Zn4SSe2Te (space group Pmm2), uniaxial strain ε = -1% along [100] by PBE → theoretical Eg^dir 1.106 eV